Simulation summary

Formula  Space group  Case  Method  Remark  Result
CaPtCuGa2  P4/nmm  -  PBEsol  -  cell volume per atom 18.0 A^3/atom
Ta3Nb4Mn  P4/mmm  (110) slab, thickness t = 6.8 Å  HSE06  doubtful: the cells may be in different spin or electronic states, so their differences needn't come from the stated change  net magnetic moment μ 0.25 μ_B/atom
Rb2CaBr4  C2/m  (001) surface, 8.1 Å film  HSE06  -  surface energy per unit area 0.14 J/m2
InGa3Al4As8  C2  -  r²SCAN  -  calculated width of the largest electronic gap close to E_F 1.261 eV; calculated E_gap (HOMO-LUMO) 1.261 eV
Ti3Fe5RuSi2Ge  Cm  -  BEEF-vdW  -  formation energy -0.62 eV/atom
HfSTe  P-3m1  I substituting for Te, 1 in 8  rVV10  -  substitutional energy -0.47 eV
Rb2PdO2  Cmc21  barium atom occupying a rubidium lattice site (4-fold site), 1 out of 12  DD-RSH-CAM  -  M_tot per cell 1 μ_B; highest spin magnetic moment among all atomic sites 0.511 μ_B
RhCu2  P-3m1  -  OFR2  doubtful: it includes the strain energy of another functional's geometry  formation energy 0.04 eV/atom